surface reaction H₂O_ads → OH_ads + H_ads on single-crystal Ru(101̄1); harmonic transition-state theory on RPBE//rev-vdW-DF2; log10 k_fwd (s⁻¹) at 200 °C 4.7; log10 k_fwd (s⁻¹) at 300 °C 5.9; log10 k_fwd (s⁻¹) at 400 °C 6.8; log10 of the reverse rate coefficient in s⁻¹ per surface site at 300 °C, for unit coverages of the reacting species 1.7; log₁₀ of the surface reaction probability per collision from the gas phase at 300 °C -7.2